DFT results

crystal  space group  case  functional  remark  result  lab value
cubic CdO$_{2}$  Pa$\bar{3}$  -  MACE-MPA-0+D3(BJ) (machine-learned potential)  -  energy of formation -0.8 eV per atom  -
cubic BaSnN$_{3}$  Pm$\bar{3}$m  at 1.5 GPa  PBE  -  volume 16 Å³ per atom  -
2H-SiC  -  -  PBE+rVV10L  -  energy of formation -0.3 eV per atom  SiC (β, cubic, F-43m): formation enthalpy = -65.3 kJ/mol (298 K)
CaIrO3  Cmcm  at 12 GPa  r2SCAN  doubtful  density of states within about 0.2 eV of the Fermi level 0.292 states/eV per atom; largest spin moment on one atom 0.612 μB  -
Sn2GeMgO4  -  sheet, +0.8% uniaxial strain along a shortest lattice vector  r2SCAN+rVV10  doubtful  electron affinity 2.1 eV  -
monoclinic Ta$_{3}$NbO$_{10}$  Pm  -  PBE0@PBE  -  calculated smallest direct gap 4.994 eV  -
orthorhombic NbMoS$_{4}$  Pmma  at 2 GPa  rVV10  -  volume 19 Å³ per atom  -
MnRh6Co  P-6m2  -2.4% uniaxial strain along [1-100]  PBE  -  net moment 0.0 μB per atom  -
ScSbSe$_{2}$Te  -  2D slab, in-plane ε$_{xx}$ = ε$_{yy}$ = +2%  PET-OMat-S+D3(BJ) (machine-learned potential)  -  energy relative to the unstrained cell 5.301 meV/atom; mean in-plane stress, positive in tension 1.492 N/m  -
Mo2S3Te  Imm2  -  MACE-MPA-0+D3(BJ) (machine-learned potential)  without LO-TO splitting  top optical phonon 465 cm⁻¹  -
triclinic HfTiBr$_{5}$Cl$_{3}$  P1  ε$_{biax}$ = -1.5% in the (001) plane  PET-OMAD-S+D3(BJ) (machine-learned potential)  -  energy relative to the unstrained cell 1.470 meV/atom; mean in-plane stress, positive in tension -0.607 GPa  -
orthorhombic Ba$_{3}$HfTi$_{2}$O$_{9}$  Pmm2  ε$_{biax}$ = -0.8% in the (001) plane  LAK  -  calculated smallest direct gap 3.179 eV  -
rhombohedral Sc$_{2}$CuO$_{4}$  R3m  -  LDA  -  calculated band gap 0.0 eV  -
cubic Sn$_{3}$Si$_{5}$  P$\bar{4}$3m  -  GFN1-xTB (tight binding)  -  volume 26 Å³ per atom  -
WSiC2  P63mc  -3% biaxial strain in the (0001) plane  MACE-MPA-0 (machine-learned potential)  -  energy relative to the unstrained cell 24.50 meV/atom; mean in-plane stress, positive in tension -12.41 GPa  -
WZ AlAs  -  -  GW (G0W0 from LDA)  -  calculated smallest direct gap 2.123 eV  AlAs (zincblende, F-43m): smallest direct gap = 2.95 eV (300 K)